First-principles data

crystal	space group	system	functional	remark	energy of formation [eV]
tetragonal Ni₂Rh₂AsP	#99	neutral arsenic vacancy (V_{As}), 24-atom cell, from the pure elements	PET-OMat-S (machine-learned potential)	-	2.92
tetragonal NiLaSiN	#129	neutral nickel vacancy (V_{Ni}), 32-atom cell, from the pure elements	vdW-DF2	doubtful: it includes the strain energy of another functional's geometry	1.55
monoclinic Al₂B₄N₅As	#8	neutral aluminum vacancy (V_{Al}) (site 2 of 2), 24-atom cell, from the pure elements	vdW-DF	doubtful: it includes the strain energy of another functional's geometry	4.60
cubic SnNiNb	#216	neutral nickel vacancy (V_{Ni}), 24-atom cell, from the pure elements	DFT-PBEsol	-	1.04
LaRuPd2Al4	R-3m	neutral Al interstitial, 32-atom cell, from the pure elements	DFT-HSE06	doubtful: it includes the strain energy of another functional's geometry	0.76
CaInO2Cl	C2/m	neutral O vacancy (next to 1 Ca and 3 In), 30-atom cell, from the pure elements	DFT-HSE06	doubtful: it includes the strain energy of another functional's geometry	4.20
tetragonal In₂PdIrBa	#129	neutral indium-on-iridium antisite defect (In_{Ir}), 30-atom cell, from the pure elements	DFT-PBEsol	-	-0.16
cubic OsBaO₃	#221	neutral osmium vacancy (V_{Os}), 35-atom cell, from the pure elements	MACE-MPA-0 (machine-learned potential)	-	-2.44
rhombohedral Mg₉Ca₂Sr	#166	neutral magnesium vacancy (V_{Mg}) (site 3 of 3), 48-atom cell, from the pure elements	PET-OMat-S (machine-learned potential)	-	0.77
TaTi5C4Si2	P-3m1	neutral Ti vacancy (site 3 of 3), 48-atom cell, from the pure elements	PET-MAD-S 1.6 (machine-learned potential)	-	7.26
hexagonal Ca₅P₃H	#193	neutral phosphorus vacancy (V_{P}), 36-atom cell, from the pure elements	r2SCAN+rVV10	-	4.68
monoclinic In₂Na₂SiS₆	#9	neutral indium-on-sodium antisite defect (In_{Na}) (5-fold site), 44-atom cell, from the pure elements	DFT-HSE06	-	2.17
trigonal SnPtLu	#157	neutral tin-on-platinum antisite defect (Sn_{Pt}) (next to 3 Lu and 6 Sn), 27-atom cell, from the pure elements	optB88-vdW	doubtful: it includes the strain energy of another functional's geometry	3.22
rhombohedral Cu₃Fr₃As₂	#166	neutral copper vacancy (V_{Cu}), 32-atom cell, from the pure elements	DFT-r2SCAN	-	0.67
triclinic Au₁₃Pt₂	#2	neutral platinum vacancy (V_{Pt}), 30-atom cell, Au-rich	optPBE-vdW	doubtful: it includes the strain energy of another functional's geometry	0.41
tetragonal Al₄Nb₂La	#139	neutral niobium vacancy (V_{Nb}), 28-atom cell, from the pure elements	DFT-PBEsol	-	2.46
hexagonal Al₃Pt₂La	#191	neutral platinum-on-aluminum antisite defect (Pt_{Al}), 36-atom cell, from the pure elements	DFT-r2SCAN	-	-0.38
trigonal Al₃Rh₂	#164	neutral aluminum vacancy (V_{Al}) (6-fold site), 30-atom cell, Al-rich	PET-OMAD-S (machine-learned potential)	-	3.14
orthorhombic Sc₇As₂Te₂	#44	neutral scandium vacancy (V_{Sc}) (5-fold site), 33-atom cell, from the pure elements	DFT-PBEsol	-	1.59
orthorhombic Mo₂CaO₄	#63	neutral native oxygen interstitial (Oᵢ), 42-atom cell, from the pure elements	DFT-PBEsol	-	-1.25
monoclinic SnAu₃Ag	#15	neutral silver vacancy (V_{Ag}), 30-atom cell, from the pure elements	SG4	doubtful: it includes the strain energy of another functional's geometry	0.58
cubic In₂Y₆CO	#225	neutral native oxygen interstitial (Oᵢ), 30-atom cell, from the pure elements	SevenNet-0 (machine-learned potential)	-	-4.54
monoclinic Ga₅Rh₆Sc	#12	neutral rhodium vacancy (V_{Rh}) (next to 7 Ga, 6 Rh and 1 Sc), 36-atom cell, from the pure elements	DFT-PBEsol	-	1.51
hexagonal WZrN₂	#187	neutral tungsten-on-zirconium antisite defect (W_{Zr}), 32-atom cell, from the pure elements	r2SCAN+SOC	doubtful: it includes the strain energy of another functional's geometry	3.47
monoclinic Ga₂HgSe₂Te₂	#5	neutral argon interstitial defect (Arᵢ), 35-atom cell, from the pure elements	r2SCAN+SOC	doubtful: it includes the strain energy of another functional's geometry	2.08
cubic Ru₃Ge₇	#229	neutral germanium vacancy (V_{Ge}) (7-fold site), 40-atom cell, Ge-rich	BEEF-vdW	doubtful: it includes the strain energy of another functional's geometry	1.69
tetragonal Ir₂BaB₂	#139	neutral boron vacancy (V_{B}), 25-atom cell, from the pure elements	TM	doubtful: it includes the strain energy of another functional's geometry	2.17
monoclinic Al₂MgBa₂As₄	#12	neutral oxygen interstitial defect (Oᵢ), 36-atom cell, from the pure elements	r2SCAN+D3(BJ)-ATM	-	-2.65
TaFeAs	Pnma	neutral Ta-on-Fe antisite, 24-atom cell, from the pure elements	MACE-MPA-0 (machine-learned potential)	-	1.52
monoclinic SnGeTe₂	#8	neutral tin-on-germanium antisite defect (Sn_{Ge}) (site 3 of 4), 48-atom cell, from the pure elements	DFT-PBEsol	-	-0.35
tetragonal GaPtIrMn	#119	neutral gallium vacancy (V_{Ga}), 32-atom cell, from the pure elements	r2SCAN+rVV10	doubtful: it includes the strain energy of another functional's geometry	2.89
triclinic AgAu₂Pd₄	#1	neutral gold vacancy (V_{Au}) (next to 2 Ag, 2 Au and 8 Pd), 28-atom cell, from the pure elements	MACE-MPA-0 (machine-learned potential)	-	1.37